Calculated properties

- Y2BiO2 (101) [I4/mmm]/MgAl2C2 (0001) [P-3m1] interface: r2SCAN+rVV10 with HSE06 band edges (remark: this method failed a lab check: a barrier's change between two metals on one substrate) n-type SBH 1.42 eV, p-type SBH 1.11 eV
- Pd(111) on HfO2(001) (baddeleyite structure): r2SCAN+rVV10 with HSE06 band edges n-type SBH 2.21 eV
- interface between Sb (0001) and Ni2Si (100): r2SCAN+rVV10 interfacial cleavage energy 1.46 J/m², adhesion energy Wad (capped at twice the metal's surface energy) 0.60 J/m², angle of contact 0 °, equilibrium interfacial distance d0 1.92 angstrom
- NaNbO3–PbHfO3 heterointerface on KNbO3(001): a dielectric-dependent hybrid + SOC ΔEv (first layer relative to the second layer) -0.586 eV, calculated bandgap of the first layer 3.134 eV, calculated bandgap of the second layer 3.058 eV
- Pt(111) on BaWO4(101) (scheelite structure): r2SCAN+rVV10 (remark: this method failed a lab check: a work of adhesion's change between two substrates) interfacial cleavage energy 0.63 J/m², adhesion energy Wad (capped at twice the metal's surface energy) 0.63 J/m², angle of contact 134 °
- interface between W (110) and CdF2 (111): r2SCAN+rVV10 equilibrium interfacial distance d0 1.81 angstrom
- FePt (100) [P4/mmm] grown on Sc2Si2O7 (110) [C2/m]: r2SCAN+rVV10 shortest film–substrate distance 1.97 angstrom, interfacial dipole energy 0.41 eV
- CuS2 (100) [Pa-3]/CaB2O4 (001) [Pbcn] interface: r2SCAN+rVV10 with HSE06 band edges (remark: this method failed a lab check: a barrier's change between two metals on one substrate) n-type SBH 4.77 eV, p-type SBH 2.45 eV
- Immm Nb3B4(001) on P213 RuSi(110): r2SCAN+rVV10 with HSE06 band edges (remark: this method failed a lab check: a barrier's change between two metals on one substrate) n-type SBH 0.43 eV, p-type SBH 0.26 eV
- GaSb (110) [F-43m] grown on ZnSnAs2 (110) [I-42d]: r2SCAN+rVV10 interfacial separation energy per unit area 1.48 J/m², shortest cross-interface distance d_min 2.43 angstrom, dipole at the interface -0.16 eV
- Zr3Au on AlN(0001): r2SCAN with HSE06 band edges (remark: this method failed its lab check) n-type SBH 2.53 eV, p-type SBH 3.08 eV
- β-Ga2O3 (001)–TiSe interface: r2SCAN with HSE06 band edges (remark: this method failed its lab check) n-type SBH -0.10 eV, p-type SBH 4.29 eV